1. gas-phase reaction InF3(C2H4) → InF3 + C2H4: PBE0-D3(BJ) In-C distance to the leaving ligand in the reactant 2.644 Å, total Wiberg-Mayer bond order to the leaving ligand 0.31, Bader charge on the leaving ligand in the reactant 0.16 e, electronic dissociation energy to unrelaxed fragments 89 kJ/mol
2. gas-phase reaction InCl2(dmp) → InCl2 + dmp, dmp: 3-dimethylaminopropyl: PBE0-D3(BJ) In-C distance to the leaving ligand in the reactant 2.157 Å, In-N distance to the leaving ligand in the reactant 2.352 Å, total Wiberg-Mayer bond order to the leaving ligand 1.15, Bader charge on the leaving ligand in the reactant -0.20 e, electronic dissociation energy to unrelaxed fragments 384 kJ/mol
3. the gas-phase reaction In(vinyl)Cl2 → InCl2 + vinyl: PBE0-D3(BJ) In-C distance to the leaving ligand in the reactant 2.108 Å, total Wiberg-Mayer bond order to the leaving ligand 0.86, relaxed force constant of the bond that breaks 222 N/m, Bader charge on the leaving ligand in the reactant -0.29 e, electronic dissociation energy to unrelaxed fragments 307 kJ/mol
4. gas-phase reaction In(C5Me5) → In + C5Me5: PBE0-D3(BJ) In-C distance to the leaving ligand in the reactant 2.586 Å, total Wiberg-Mayer bond order to the leaving ligand 1.14, Bader charge on the leaving ligand in the reactant -0.50 e, electronic dissociation energy to unrelaxed fragments 315 kJ/mol
5. gas-phase reaction InH2(nPr) → InH2 + nPr: PBE0-D3(BJ) In-C distance to the leaving ligand in the reactant 2.168 Å, total Wiberg-Mayer bond order to the leaving ligand 0.87, relaxed force constant of the bond that breaks 182 N/m, Bader charge on the leaving ligand in the reactant -0.37 e, electronic dissociation energy to unrelaxed fragments 288 kJ/mol
6. gas-phase reaction InMe2(SiH3) → InMe(SiH3) + Me: PBE0-D3(BJ) In-C distance to the leaving ligand in the reactant 2.164 Å, total Wiberg-Mayer bond order to the leaving ligand 0.86, relaxed force constant of the bond that breaks 185 N/m, Bader charge on the leaving ligand in the reactant -0.40 e, electronic dissociation energy to unrelaxed fragments 300 kJ/mol
7. gas-phase reaction In(iBu)3 → In(iBu)2 + iBu: PBE0-D3(BJ) In-C distance to the leaving ligand in the reactant 2.190 Å, total Wiberg-Mayer bond order to the leaving ligand 0.82, relaxed force constant of the bond that breaks 167 N/m, Bader charge on the leaving ligand in the reactant -0.40 e, electronic dissociation energy to unrelaxed fragments 288 kJ/mol
8. gas-phase reaction InMe2(CF3) → InMe2 + CF3: PBE0-D3(BJ) In-C distance to the leaving ligand in the reactant 2.245 Å, total Wiberg-Mayer bond order to the leaving ligand 0.72, relaxed force constant of the bond that breaks 155 N/m, Bader charge on the leaving ligand in the reactant -0.56 e, electronic dissociation energy to unrelaxed fragments 299 kJ/mol
9. gas-phase reaction InH2Me → InH2 + Me: PBE0-D3(BJ) In-C distance to the leaving ligand in the reactant 2.153 Å, total Wiberg-Mayer bond order to the leaving ligand 0.89, relaxed force constant of the bond that breaks 194 N/m, Bader charge on the leaving ligand in the reactant -0.39 e, electronic dissociation energy to unrelaxed fragments 310 kJ/mol
10. gas-phase reaction InHMe2 → InHMe + Me: PBE0-D3(BJ) In-C distance to the leaving ligand in the reactant 2.159 Å, total Wiberg-Mayer bond order to the leaving ligand 0.87, relaxed force constant of the bond that breaks 190 N/m, Bader charge on the leaving ligand in the reactant -0.40 e, electronic dissociation energy to unrelaxed fragments 308 kJ/mol